Task: estimate the RPBE at r2SCAN's lattice result for Ga on Al's site next to interstitial N in wurtzite AlN (P63mc) (charge -3, C1 but nearly Cs symmetry).
Answer: minimum N-Al bond distance at the defect site 1.795 angstrom